crystal, symmetry, case, observed, functional, result
GaP, P-6m2, at 1.5 GPa, "GaP (cubic, F-43m) at ambient pressure: band gap = 2.26 eV (300 K)", r2SCAN+rVV10, calculated Eg 0.90 eV
Mg2ZrGeO6, R3, -, -, SevenNet-0 (machine-learned potential), K0 139 GPa
Li5PS4Cl2, "Amm2, No. 38", (001) plane strained biaxially by +1%, -, DFT-r2SCAN, conduction-band effective mass 1.20 m0
Mo3P, "I-42m, No. 121", uniaxial strain ∥ [001]: -2.25%, -, DFT-PBEsol, density of states within about 0.4 eV of the Fermi energy 0.685 states/eV per atom; strain energy Es 7.839 meV per atom; uniaxial stress (tension positive) -7.823 GPa
K2LaScTe4, "C2/m, No. 12", -, -, MACE-MPA-0+D3(BJ) (machine-learned potential), formation energy from the elements -1.36 eV atom⁻¹
CrOCl, -, "two-dimensional crystal, biaxially strained in plane by +0.8%", -, LDA (VWN), highest spin moment of any atom 2.603 μ_B
RhCoPt2, C2/m, -1% uniaxial strain along [001], -, SevenNet-l3i5 (machine-learned potential), strain energy Es 0.878 meV per atom; uniaxial stress (tension positive) -1.933 GPa
chalcopyrite CuGaTe2, -, "(001) in-plane biaxial strain of +1.6%, no out-of-plane cell relaxation", -, DFT-PBE, strain energy Es 4.671 meV per atom; direction-averaged in-plane stress σip (positive for tension) 1.575 GPa
Hg5S2Se2Te, "I-4m2, No. 119", "Imm2-ordered, unlike-pair fraction 57%", -, PET-OMat-S (machine-learned potential), atomic volume 30.4 Å3/atom
Zr2CSi, "Pmmn, No. 59", P = 12 GPa, -, DFT-PBEsol, density of states within about 0.2 eV of the Fermi energy 0.273 states/eV per atom
Cu15Al4, P4/mmm, -, -, PBE+D3(BJ), density of states within about 0.4 eV of the Fermi energy 0.294 states/eV per atom
wurtzite InP, P63mc, -, InP (F-43m): formation enthalpy = -88.7 kJ/mol (298 K), RPBE, formation energy from the elements -0.26 eV atom⁻¹